Computed values

crystal; symmetry; functional; shear strain at peak stress [%]; ideal shear strength on the (001) plane along the a axis [GPa]
Ca₆MnN₅; P6₃/mcm, #193; r2SCAN; 35; 8.36
Zr₃Ta₂C₅; R3̄m, #166; r2SCAN; 18; 30.3
YTaC₂; R3̄m, #166; r2SCAN; 20; 24.2
Ti₅Ga₂C₃; R3̄m, #166; r2SCAN; 12; 10.05